compound; system; theory; mean outward shift of the defect site's first shell of neighbours [Å]; largest shift of a host atom [Å]
Cr23C6-type Ni23B6; neutral vacancy on the Ni sublattice (next to 4 Ni), periodic cell with 29 atoms; PBE; -0.128; 0.128